Computed values

InGaZnO₄ (amorphous, low density, 5.53 g/cm³), In atom (neighbours O at 2.02, 2.07, 2.12, 2.13 and 2.64 Å; nearest metal Zn at 3.03 Å; 2.85 Å from the defect) at interstitial H (charge +1; as a hydroxyl; nearest metals Ga at 2.3 Å, Ga at 2.3 Å, Zn at 2.5 Å, In at 2.9 Å and In at 3.0 Å) by HSE06 ΔSCF on r2SCAN geometries (remark: not checked against measurements; a learned potential made the glass; includes a lasting rearrangement of the glass; without the cell's charged background, about 0.2 eV higher per unit of positive charge) → core-level In 3d binding-energy shift (relative to its element's mean in the defect-free film) 0.04 eV